DFT results

Within DFT (PBEsol), the band of the Ge-S stretch of SH bonded to Ge (one mode per cell) at the reacting site after the step S-H* + MoO2Cl2 → S-MoO2Cl* + HCl on dimerized Ge(100)-(2×1) slab with one Ge–SH and one Ge–H bond per dimer (all Ge–SH on the same side of the row) (supercell cross-section 1.3 nm²) (remark: the product may have lower forms) is found to have a band position (harmonic approximation) of 373 cm^-1.
The band of the symmetric C-H stretch of CH3 bonded to Si (one mode per cell) at the reacting site after the step SiH3CH3(g) → SiH3* + CH3* (at the two atoms of one dimer (bare Si and bare Ge)) on otherwise H-covered Si(001)-2×1 (2.4 nm² cell) was studied in rev-vdW-DF2 (remark: the product may have lower forms), where its band position (harmonic approximation) equals 2925 cm^-1.
The band of the antisymmetric Si-C stretch of CH3 bonded to Si (mixed with the rock of CH3 bonded to Si; one mode per cell) at the reacting site after the step O-H* + SiMe3(NMe2) → O-SiMe3* + HNMe2 on hydroxylated cubic bixbyite In2O3(111) at a bridging OH coverage of 3.4 per nm² (supercell cross-section 1.8 nm²) was studied in DFT (PBEsol) (remark: such values missed their lab check in r2SCAN+rVV10; the product may have lower forms), where its band position (harmonic approximation) equals 663 cm^-1.
The band of the O-H stretch of hydrogen-bonded OH bonded to two Hf (the 2nd highest in wavenumber of 3 such; one mode per cell) at the reacting site after the step O-H* + TiCl4 → O-TiCl3* + HCl on hydroxylated monoclinic HfO2(-111), with 2.3 terminal OH and 2.3 bridging OH per nm² (1.3 nm² cell) was studied in rev-vdW-DF2 (remark: such values missed their lab check in r2SCAN+rVV10; the product may have lower forms), where its band position (harmonic approximation) equals 3062 cm^-1.
The band of the antisymmetric Ru-C stretch of CH2 bonded to three Ru (mixed with the twist of CH2 bonded to three Ru; the higher in wavenumber of 2 such; one mode per cell) at the reacting site after the step Me* → CH2* + H* (earlier: Me is adsorbed alone) on clean Ru(0001) surface (supercell cross-section 1.0 nm²) was studied in r²SCAN+rVV10 (remark: such values missed their lab check in r2SCAN+rVV10; the product may have lower forms), where its band position (harmonic approximation) equals 386 cm^-1.
Within r²SCAN+rVV10, the band of the Si-O stretch of OH bonded to Hf and Si (one mode per cell) at the reacting site after the step Hf-O-H* + Ti(OMe)4 → Hf-O-Ti(OMe)3* + MeOH (earlier: HfCl4 binds at O-H and loses Cl as HCl, then H2O replaces the grafted group's Cl with OH, releasing HCl (three times)) on α-cristobalite SiO2(101) with 4.9 single silanols per nm² (1.6 nm² cell) (remark: such values missed their lab check in r2SCAN+rVV10; the product may have lower forms) is found to have a band position (harmonic approximation) of 851 cm^-1 and a harmonic wavenumber ν̃ of the deuterated analogue (D instead of H) of 860 cm^-1.
The band of the O-H stretch of OH bonded to two Al (the higher in wavenumber of 2 such; 2 modes per cell) at the reacting site before the step O-H* + Ru(EtCp)2 → O-Ru(EtCp)* + EtCpH on hydroxylated α-Al2O3(0001), with 15.3 bridging OH per nm² (1.4 nm² cell) was studied in rev-vdW-DF2 (remark: such values missed their lab check in r2SCAN+rVV10), where its intensity-weighted mean harmonic frequency equals 3732 cm^-1.
Within PBEsol at r²SCAN's lattice, a substitutional beryllium impurity at the gallium site in α-gallium mononitride (charge -1, C3v symmetry, local vibrational mode: the highest of 2, 2-fold degenerate, in a phonon gap) (remark: its lab check passed, but had no case like this) is found to have a harmonic wavenumber ν̃ of 460 cm^-1.